DFT results

Ta4Nb4CN3 in P3m1, antimony incorporated on the tantalum sublattice (site 2 of 4), on 1 of 16 sublattice sites; PBEsol; density of states within about 0.4 eV of the Fermi energy: 0.421 states/eV per atom
CaMg2CdTe4 in I4/mmm; HSE06; E_f: -1.00 eV per atom
HfFeGe in I4/mmm; PBEsol+SOC; density of states within about 0.2 eV of the Fermi energy: 0.666 states/eV per atom; largest atomic spin magnetic moment: 1.561 Bohr magnetons; magnitude of the largest atomic orbital magnetic moment: 0.076 Bohr magnetons
Mg2AgInS4 in I-42m, Sb substituting for Mg, 1 in 10; PBEsol (remark: doubtful); total spin magnetic moment of the cell: 0.249 Bohr magnetons; largest atomic spin magnetic moment: 0.061 Bohr magnetons
Sn3Ge3Si8 in P1, neutral germanium antisite on the silicon site (site 2 of 8), 42-atom host supercell; SG4; density of states within about 0.4 eV of the Fermi energy: 0.080 states/eV per atom
BiSb5SeTe8 in P1, neutral Te vacancy (site 8 of 8), 30-atom cell, from the pure elements; SCAN+rVV10 (remark: doubtful: it includes the strain energy of another functional's geometry); defect formation energy: 1.82 eV
Cu2TiTe3, iodine incorporated on the tellurium sublattice (next to 3 Cu and 2 Ti) in a sheet, I doping level: 8.33%; HSE06; density of states within about 0.4 eV of the Fermi energy: 0.306 states/eV per atom
SrSiAs2 in I-42d, (110) surface, 12.6 Å film; PBEsol; electron affinity: 3.26 eV
Hf2CSn in R-3m; MS1; density of states within about 0.4 eV of the Fermi energy: 0.444 states/eV per atom
Zr2In(10-10) surface in P63/mmc, 8.7 Å slab; r2SCAN; calculated E_gap: 0.00 eV
stannite-type Cu2ZnGeTe4, cobalt incorporated on the germanium sublattice, on 1 of 4 sublattice sites; r2SCAN (remark: doubtful); ΔE_sub: 0.41 eV
SrCaYAgSe4 in P2/m; HSE06; Debye temperature from elastic constants: 256.7 K
Ti2TaGe2 in P4/mbm; PBEsol; density of states within about 0.4 eV of the Fermi energy: 0.487 states/eV per atom; shear modulus (VRH average): 102.9 GPa; isotropic Young's modulus in the Voigt–Reuss–Hill (VRH) scheme: 255.8 GPa; single-crystal elastic constant C11: 323.6 GPa; single-crystal elastic constant C12: 113.2 GPa; single-crystal elastic constant C13: 102.8 GPa
RbCrCl3 in C2/c; r2SCAN (remark: not the ground state); largest atomic spin magnetic moment: 3.578 Bohr magnetons
Mn12W2CrFe in Imm2; PBEsol; formation energy referenced to the Amm2 phases of Mn6WFe and Mn6WCr: 2.656 meV/atom; VRH Poisson's ratio: 0.325; vL (polycrystal): 6.135 km/s; transverse wave speed cT in a polycrystalline solid: 3.121 km/s; Debye temperature from elastic constants: 463.0 K
CaCoNiSi2(100) surface in I-4m2, 5.8 Å slab; PBEsol; density of states within about 0.2 eV of the Fermi energy: 0.610 states/eV per atom
CaFe4Al8 in C2/m, neutral boron in an interstitial position, 26-atom host supercell; PBEsol; density of states within about 0.4 eV of the Fermi energy: 0.552 states/eV per atom; near-EF spin polarization: -25.44 %; total spin magnetic moment of the cell: 9.952 Bohr magnetons; largest atomic spin magnetic moment: 1.394 Bohr magnetons
Rh2CuGe in Fm-3m, iron incorporated on the rhodium sublattice, on 1 of 16 sublattice sites; r2SCAN; ΔE_sub: 1.24 eV
CdHg2ZnS4 in I-42m, antimony incorporated on the sulfur sublattice, on 1 of 16 sublattice sites; AM05; calculated gap between the highest occupied and lowest unoccupied levels: 0.000 eV
VPt8 in I4/mmm, germanium incorporated on the platinum sublattice (next to 10 Pt and 2 V), on 1 of 24 sublattice sites; r2SCAN; density of states within about 0.4 eV of the Fermi energy: 0.904 states/eV per atom
BaGa2Si2(100) surface in Cmcm, 6.4 Å slab; r2SCAN; calculated E_gap: 0.00 eV
HfNb2TiO8(010) surface in Cmm2, 10.1 Å slab; r2SCAN; largest atomic spin magnetic moment: 0.609 Bohr magnetons
TiAgAl3 in P3m1; r2SCAN; lattice constant a: 4.331 angstrom; c: 5.548 angstrom; density ρ: 4.361 g/cc; mean NN distance: 2.631 angstrom; mean nearest-neighbour (NN) distance of silver for a coordination number of 11: 2.782 angstrom
LaPtPdGa2 in Cmme; r2SCAN; lattice constant a: 6.018 angstrom; unit-cell parameter b: 6.546 angstrom; c: 9.938 angstrom